Compound  Space group  Case  Theory  Result
O8 Si3 Zr1  P2/m  -  DFT-PBEsol  density 4.653 g/cm³; mean distance to the nearest neighbour 1.819 Å; lattice constant a 4.340 Å; lattice constant b 2.815 Å; lattice constant c 8.865 Å; β of the conventional cell 90.14 °
Pb3 S1 Se1 Te1  I4mm  (100) surface plane, 8.7 Å thick layer  PET-OMat-S (machine-learned potential)  surface energy 0.17 J/m2